Mn2Sn (space group P6_3/mmc) by r²SCAN (remark: metallic, and in good metals electrons carry most of the heat) -> bulk over shear modulus 2.29, longitudinal sound speed 3.91 km/s, transverse sound speed 2.06 km/s, mean sound speed 2.30 km/s, Debye temperature 262 K, minimum lattice thermal conductivity 0.66 W/(m K)
grattarolaite (Fe3O3(PO4)) (space group R3m) by r2SCAN+U -> bulk over shear modulus 2.89, longitudinal sound speed 7.51 km/s, transverse sound speed 3.65 km/s, mean sound speed 4.10 km/s, Debye temperature 539 K, minimum lattice thermal conductivity 1.6 W/(m K)
NiRhTaO6 (space group P4_2nm) by r2SCAN+U -> bulk over shear modulus 2.21, longitudinal sound speed 6.61 km/s, transverse sound speed 3.51 km/s, mean sound speed 3.92 km/s, Debye temperature 529 K, minimum lattice thermal conductivity 1.6 W/(m K)
La4Ge3 (space group I-43d) by r²SCAN -> bulk over shear modulus 1.71, longitudinal sound speed 3.86 km/s, transverse sound speed 2.21 km/s, mean sound speed 2.46 km/s, Debye temperature 237 K, minimum lattice thermal conductivity 0.48 W/(m K)
NiPdBi2 (space group P-3m1) by r²SCAN (remark: metallic, and in good metals electrons carry most of the heat) -> bulk over shear modulus 3.19, longitudinal sound speed 3.51 km/s, transverse sound speed 1.65 km/s, mean sound speed 1.85 km/s, Debye temperature 200 K, minimum lattice thermal conductivity 0.50 W/(m K)
Co8RhSe8 (space group Fm-3m) by r²SCAN (remark: metallic, and in good metals electrons carry most of the heat) -> bulk over shear modulus 1.39, longitudinal sound speed 4.50 km/s, transverse sound speed 2.73 km/s, mean sound speed 3.02 km/s, Debye temperature 350 K, minimum lattice thermal conductivity 0.84 W/(m K)
Sr3Mn2VO9 (space group P2/c) by r2SCAN+U -> bulk over shear modulus 1.78, longitudinal sound speed 7.01 km/s, transverse sound speed 3.97 km/s, mean sound speed 4.42 km/s, Debye temperature 584 K, minimum lattice thermal conductivity 1.6 W/(m K)
TaCoRhIr (space group Pmmm) by r²SCAN (remark: metallic, and in good metals electrons carry most of the heat) -> bulk over shear modulus 1.88, longitudinal sound speed 5.34 km/s, transverse sound speed 2.98 km/s, mean sound speed 3.32 km/s, Debye temperature 410 K, minimum lattice thermal conductivity 1.1 W/(m K)
MnNiCuAl (space group F-43m) by r²SCAN (remark: metallic, and in good metals electrons carry most of the heat) -> bulk over shear modulus 2.41, longitudinal sound speed 5.79 km/s, transverse sound speed 2.99 km/s, mean sound speed 3.35 km/s, Debye temperature 431 K, minimum lattice thermal conductivity 1.2 W/(m K)
CaZrBi (space group P4/nmm) by r2SCAN+rVV10 (remark: metallic, and in good metals electrons carry most of the heat) -> bulk over shear modulus 1.70, longitudinal sound speed 3.98 km/s, transverse sound speed 2.28 km/s, mean sound speed 2.54 km/s, Debye temperature 250 K, minimum lattice thermal conductivity 0.52 W/(m K)
Y2Au4Ga3Al (space group P-4m2) by r²SCAN (remark: metallic, and in good metals electrons carry most of the heat) -> bulk over shear modulus 3.57, longitudinal sound speed 3.88 km/s, transverse sound speed 1.75 km/s, mean sound speed 1.98 km/s, Debye temperature 219 K, minimum lattice thermal conductivity 0.57 W/(m K)
C14H14Cl2CuN2O2 (space group P-1) by r2SCAN+rVV10 -> bulk over shear modulus 2.34, longitudinal sound speed 3.51 km/s, transverse sound speed 1.83 km/s, mean sound speed 2.05 km/s, Debye temperature 281 K, minimum lattice thermal conductivity 0.85 W/(m K)